Calculated properties

With PW91, we obtain for a thin film exposing the (110) face of indium bismuthide (InBi) (about 10 Å thick, with nitrogen in place of the outermost bismuth) (remark: doubtful) a WF of 3.74 eV.

Calculations on hexagonal tantalum disilicide with MS2 yield a density of states within about 0.2 eV of the Fermi energy of 0.361 states/eV per atom.

With PBEsol+U, we obtain for ordered Mg0.25Cd0.25Zn0.5O (No. 6) an electron band mass of 0.17 m₀.

Calculations on Te_Se (next to 3 Pt) in Sn2PtS4Se2 (No. 156) (1 out of 8) with PBE+D3(BJ) (remark: doubtful) yield a substitution energy E_sub of 0.20 eV.

In the lab, SiO2 (phase not stated) shows a mean surface energy of 0.2577 J/m² (powder, filler surface in air, sum of dispersion and polar components, gravimetric wetting measurement). With r²SCAN, we obtain for a (100)-oriented surface of stishovite (silica) (6.4 Å thick film) a γ_surf of 1.33 J/m².

With MACE-MPA-0 (machine-learned potential), we obtain for the (010) surface of LaNiC2 (Amm2) (6.9 Å film) a γ_surf of 1.49 J/m².

With PBEsol, we obtain for Se_S (3-fold site) in Chevrel-phase Mo6SnS8 (with 12.5% selenium) a length of lattice vector a of 9.057 Å, a lattice parameter c of 11.48 Å, an average distance from the impurity site to the 3 nearest atoms of 2.496 Å and a per-atom volume change ΔV/V0 of 1.292 %.

With HSE06@PBE, we obtain for Zn substituting for Na in K2NaAlF6 (Fm-3m) (1 in 4) a calculated maximum bandgap in the neighbourhood of the Fermi energy of 6.348 eV, a calculated E_LUMO − E_HOMO of 1.381 eV, a M_tot per cell of 1 Bohr magnetons and a highest spin moment of any atom of 0.448 Bohr magnetons.

As measured, TiO2 (anatase, I41/amd) has a mean surface energy of 0.74 J/m² (anhydrous surface). Calculations on the (100) surface of anatase TiO2 (I41/amd) (3.8 Å film) with MACE-MPA-0+D3(BJ) (machine-learned potential) yield a γ_surf of 0.72 J/m².

Calculations on neutral Vac_Ga (site 1 of 3) in ordered Ga0.5Al0.5Sb (No. 8) (36-atom cell, chemical potentials of the pure elements) with PBE (remark: doubtful: it includes the strain energy of another functional's geometry) yield an E_form of 1.54 eV.

With PBEsol, we obtain for a (010)-oriented surface of ordered ZnS0.5Se0.5 (No. 8) (5.8 Å thick film) a calculated E_gap of 2.48 eV.

With WC, we obtain for an isolated sheet of ordered Hf0.5Ti0.5SSe (No. 10) (N = 2 layers) a VBM depth below vacuum of 5.59 eV.

With LDA, we obtain for Cl_Se in ordered Cd0.5Hg0.5Se0.5Te0.5 (No. 156) (with 11.1% chlorine) a calculated E_LUMO − E_HOMO of 0.000 eV.

Calculations on Si6C3SnGe2 (No. 8) with PBE yield a minimum atomic pair distance r_min of 1.906 Å.

With optB88-vdW, we obtain for an isolated sheet of ordered GeS0.25Se0.75 (No. 26) (N = 2 layers) (remark: doubtful) an EA of 3.66 eV.

Measurements on Ga0.75Al0.25As (alloy, F-43m) find a band gap of 1.81 eV (film, 300 K, direct, reflectivity). With LDA, we obtain for ordered Ga0.75Al0.25As (No. 156) a calculated maximum bandgap in the neighbourhood of the Fermi energy of 0.606 eV and a calculated E_LUMO − E_HOMO of 0.606 eV.

With PBE, we obtain for a (0001)-oriented surface of 4H-germanium (No. 194) (hydrogen-terminated film, 13.2 Å thick) an excess energy per unit surface area vs. the bulk and free H2 molecules of 0.286 J/m².

Calculations on the (110) surface of BaHg (Pm-3m) (8.7 Å film) with PBE (remark: doubtful: it includes the strain energy of another functional's geometry) yield a γ_surf of 0.40 J/m².

Calculations on the (11-20) surface of In5N2As3 (R3m) (5.9 Å film) with PBEsol yield a mean nearest-neighbour distance of 2.321 Å, a slab thickness between the outermost nuclei of 4.907 Å and a minimum atomic pair distance r_min of 2.077 Å.

Calculations on Nb_Ti in BaFe2TiO6 (barium iron titanium oxide) (No. 146) (1 out of 4) with PBE yield a length of lattice vector a of 5.410 Å, a lattice parameter c of 14.59 Å, an average distance from the impurity site to the 6 nearest atoms of 2.021 Å and a per-atom volume change ΔV/V0 of 1.653 %.

When SnO (P4/nmm) is measured, the ionisation energy is 4.65 eV (film, p-type, measured in air, photoelectron spectroscopy in air). With PBE+D3(BJ), we obtain for an isolated sheet of α-tin monoxide (N = 4 layers) a VBM depth below vacuum of 4.20 eV.

Experiment gives the (110) surface of InSb (F-43m) an ionisation energy of 4.77 eV (single crystal, (110) face, photoelectric threshold). Calculations on a (110)-oriented surface of indium antimonide (InSb) (18.8 Å thick film) with PBE+D3(BJ) yield a VBM depth below vacuum of 4.50 eV.

With PBEsol, we obtain for a (001)-oriented surface of YGe3 (yttrium germanide) (No. 63) (7.8 Å thick film) a WF of 4.16 eV.

Calculations on In_Sn in Ti-Sn compound Ti2Sn (No. 194) (with 25% indium) with revPBE yield a density of states within about 0.4 eV of the Fermi energy of 1.012 states/eV per atom.